Formula	Symmetry	System	Theory	Remark	Result
monoclinic ZrO₂	P2₁/c	defect pair of a Sc-on-Zr substitution and a Nb-on-Zr substitution, charge -1, spin 1/2, about C1 symmetry, nucleus: O with 1 Nb at 2.13 Å and 3 Zr at 2.16 to 2.28 Å, 2.13 Å from the atom with the most spin	DD-PBE0 on HSE06 geometries	the sign means little, as η is near 1	quadrupole coupling eQVzz/h of ¹⁷O 1.14 MHz
beta-SiC	-	Ni-on-Si substitution, 3C polytype, charge 0, spin 1, about Cs symmetry, nucleus: Ni with 4 C at 1.95 to 1.96 Å, part of the defect and with the most spin	DD-PBE0 on HSE06 geometries	-	net spin on the atom (in its Voronoi cell) 1.107 electrons
O vacancy with added H near the interface of Al₂O₃ on cation-terminated In₀.₅Ga₀.₅As(001)	-	0.1 Å into In₀.₅Ga₀.₅As from interface 1 (cation-terminated top (001) face of In₀.₅Ga₀.₅As, in contact with Al₂O₃)	TASK	one site in one model; one charge is only metastable; the passivant doesn't stay bonded at the defect; includes a wider rearrangement of the stack; the same calculation in HSE06 missed its lab check	transition level above valence band of In0.5Ga0.5As (+3/+1) -0.83 eV
C	Fd-3m	defect pair of substitutional Mg and substitutional Al, charge +1, spin 1, about C3v symmetry, nucleus: C with 4 C at 1.54 to 1.55 Å, 2.52 Å from the atom with the most spin, mean of 3 alike	r²SCAN on HSE06 geometries	-	net spin on the atom (in its Voronoi cell) 0.011 electrons
CCHCHCO* → CHCHC* + CO* on Ir(100)	-	-	optB88-vdW//rev-vdW-DF2	not checked against measurements	reaction energy (each species adsorbed separately) -0.70 eV
solid Mn(C7H11)(CO)3 (C7H11 has SMILES C=C(C)[CH-]C(=C)C)	-	molecular crystal, space group P21/m, 2 formula units per primitive cell	r²SCAN-D4//rev-vdW-DF2	the same calculation in rev-vdW-DF2 missed its lab check on differences between like compounds	static sublimation energy (no vibrations) 84.0 kJ/mol; sublimation enthalpy at 298 K 78.9 kJ/mol; D4 dispersion part of the static sublimation energy 50.3 kJ/mol
NH₃* dissociation to NH₂* + H* on Cl/Rh(211) with 5.6 Cl atoms/nm²	-	periodic surface cell of 1.07 square nanometres	rev-vdW-DF2	this method missed its lab check on clean surfaces' barriers; the barrier may be too high, as the path starts above the reactants' lowest state; the layer rearranges into a higher form than its reference, and a lower one may exist	activation barrier from the adsorbed reactant 1.66 eV; reverse activation barrier from the separately adsorbed products 1.03 eV; energy of the transition state less that on the clean surface, both relative to the gas 0.58 eV
the reaction HfHCpCl2* → HfCpCl2* + H* on Hf/N-terminated HfN(100)	-	-	optB88-vdW//rev-vdW-DF2	the same calculation in rev-vdW-DF2 missed its lab check	activation barrier from the adsorbed reactant 1.02 eV
periodic bulk crystal of ScF₃	Pm-3m	etch reaction ScF3(s) + en(g) → ScF3(en)(g) (en = ethylenediamine)	rev-vdW-DF2//r²SCAN+rVV10	only r2SCAN+rVV10 has a lab check's verdict	overall reaction energy per atom removed 1.24 eV
•N≡Si2Ga dangling bond with an added H, near the interface of Si₃N₄ on polar-face GaN	-	1.3 Å inside the a-Si₃N₄ layer, measured from interface 1 with the Ga-face (0001) of GaN	HISS	one site in one model; a lower structure may be missing; a form with H as a separate proton is probably lower; not checked against measurements	binding energy (positive if bound) relative to a free H atom (Fermi level at the VBM of GaN) 3.41 eV
hydroxylated m-HfO₂(-111) with terminal and bridging OH coverages of 2.3 and 2.3 nm⁻²	-	Cl atom (bonded to Ge; accepting an H bond from O; one of 3 alike) of intact adsorbed GeCl4, at a coverage of 0.76/nm²	HSE06 ΔSCF on r²SCAN+rVV10 geometries	not checked against measurements; at best metastable, as a reacted form is lower	core-level Cl 2p3/2 binding-energy shift (relative to Cl bonded to Ge in gaseous GeCl4) -2.98 eV
reaction of MoOCl₃I with HI to form MoOCl₂I₂ and HCl in the gas phase	-	-	ωB97X-D3(BJ)	-	reaction entropy at 298 K and 1 bar 3.4 J/(mol K); zero-point contribution to the reaction enthalpy 1.3 kJ/mol